DFT results

Pb3SnTe4 (space group C2/m) by PET-MAD-S 1.6 (machine-learned potential) -> lowest optical phonon frequency at Γ (imaginary shown as negative) 28.84 cm-1